Simulation summary

DFT (r2SCAN) gives mercury on the aluminum site (Hg_Al) in AlCuPt2 in P4/mmm (on 1 of 8 sublattice sites) a DOS within ~0.4 eV of EF of 0.228 states/eV per atom.
LAK predicts that AgAu5Si in P4/mmm has a DOS within ~0.4 eV of EF of 0.280 states/eV per atom.
DFT-LDA gives germanium on the aluminum site (Ge_Al) (site 4 of 5) in Al5CuTi in R3m (on 1 of 20 sublattice sites) a DOS within ~0.4 eV of EF of 0.572 states/eV per atom.
DFT (PBEsol) gives a neutral tin antisite on the iodine site (Sn_I) in SnCs2Cl2I2 in I4/mmm (35 atoms per supercell) a cell spin magnetic moment of 3.004 Bohr magnetons and a maximum atom-resolved spin moment of 0.841 Bohr magnetons.
MS0 predicts that Al4SeS3Te2 in Cm has a volume per atom of 26.9 Å3/atom.
DFT (r2SCAN) predicts that a (11-20) slab of PtBa2Si in R3m (film thickness 6.5 Å) has a mean NN distance of 2.807 Å, a slab thickness between the outermost nuclei of 4.885 Å and a shortest interatomic contact of 2.351 Å.
DFT (PBEsol) gives a (100) slab of BiCuCa in P4/nmm (film thickness 11.3 Å) a surface energy of 0.71 J/m².
DFT (r2SCAN) predicts that a neutral Mg vacancy in RbMgSb in P4/nmm (48-atom cell) has a cell spin magnetic moment of 1.998 Bohr magnetons and a maximum atom-resolved spin moment of 0.195 Bohr magnetons.
MACE-MPA-0 (machine-learned potential) predicts that Sn2SO3 in R-3m has an arithmetic mean of the Voigt and Reuss shear moduli of 33.89 GPa, a modulus of elasticity (Hill average) of 86.42 GPa, a highest phonon frequency at q = 0 for the cell used in the calculation of 488.6 cm-1, an E_mix (ref. SnS2 and SnO2, both Fd-3m) of 37.38 meV atom⁻¹, a ν_VRH of 0.275 and a vL (polycrystal) of 4.609 km s⁻¹.
BEEF-vdW predicts that iridium on the manganese site (Ir_Mn) (next to 8 Mn) in D03 Mn3Si (16.7% Ir substitution) has a DOS within ~0.4 eV of EF of 0.853 states/eV per atom, an electron spin polarization in an energy window around EF of -5.62 %, a cell spin magnetic moment of 7.952 Bohr magnetons and a maximum atom-resolved spin moment of 1.853 Bohr magnetons.
r2SCAN+SOC predicts that a (100) slab of InAuPd4 in C2/m (film thickness 8.4 Å) (remark: doubtful: it includes the strain energy of another functional's geometry) has a surface energy of 1.60 J/m².
DFT (r2SCAN) gives bismuth on the tin site (Bi_Sn) in Zr5BSn3 in P6_3/mcm (on 1 of 12 sublattice sites) a DOS within ~0.4 eV of EF of 0.565 states/eV per atom.
DFT (r2SCAN) gives Sr2NiSbO6 in Fm-3m a ν_VRH of 0.248, a vL (polycrystal) of 6.964 km s⁻¹, a polycrystalline shear wave velocity of 4.031 km s⁻¹ and a ΘD (elastic) of 581.8 K.
HSEsol predicts that a neutral aluminum-site vacancy (V_Al) in AlCu2Ni3 in P-3 (36 atoms per supercell) has a DOS within ~0.4 eV of EF of 0.260 states/eV per atom, an electron spin polarization in an energy window around EF of -24.44 %, a cell spin magnetic moment of 7.51 Bohr magnetons and a maximum atom-resolved spin moment of 0.921 Bohr magnetons.
MACE-MPA-0+D3(BJ) (machine-learned potential) gives zinc on the indium site (Zn_In) (next to 2 S and 2 Se) in In5AgS4Se4 in P-42m (on 1 of 10 sublattice sites) an energy of substitution of 0.20 eV.
DFT (PBEsol) gives zinc on the gallium site (Zn_Ga) (12-fold site) in Al8Ga3La3 in Immm (on 1 of 9 sublattice sites) a DOS within ~0.4 eV of EF of 0.345 states/eV per atom.
DFT (PBEsol) predicts that MgScMoO4 in Imma has an arithmetic mean of the Voigt and Reuss shear moduli of 59.37 GPa, a modulus of elasticity (Hill average) of 160.5 GPa and a ν_VRH of 0.352.
v2-sregTM predicts that the (100) surface of NpRu2Si2 in I4/mmm (4.1 Å film) has a work function Φ of 4.57 eV.
hybrid DFT (HSE06) gives Re substituting for In in orthorhombic LaInO3 in Pnma (1 in 8) (remark: doubtful: differences from other cells or methods may come from unequal k-meshes, smearings or other settings) a maximum atom-resolved spin moment of 1.225 Bohr magnetons.
r2SCAN+D4 predicts that a sheet of Ga4Se3S in Cm (2L) (remark: doubtful) has an electron band mass of 0.33 m₀.
r2SCAN+D4 gives a (010) slab of AlCdAgTe3 in Cm (film thickness 4.4 Å) an electron affinity of 3.14 eV.
r2SCAN+SOC gives a (101) slab of Al4PtGe in P4/mmm (film thickness 3.4 Å) (remark: doubtful: it includes the strain energy of another functional's geometry) a surface energy of 1.03 J/m².
DFT (r2SCAN) gives a (110) slab of Cu2AgAu in Pmmm (film thickness 6.6 Å) a mean NN distance of 2.647 Å, a slab thickness between the outermost nuclei of 4.533 Å and a shortest interatomic contact of 2.616 Å.
WC gives GaNi6Ta in P4/mmm a DOS within ~0.4 eV of EF of 0.422 states/eV per atom.